Computed values

TASK run on Y on Al's site near the interface of amorphous Al2O3 on amorphous InGaZnO4, 0.5 Å into the amorphous InGaZnO4 from interface 2, at a site bonded to 4 O (remark: one site in one model; shallow levels aren't counted; includes a wider rearrangement of the stack) finished: q for E_VBM ≤ E_F ≤ E_CBM in a-InGaZnO4 = 0.00 e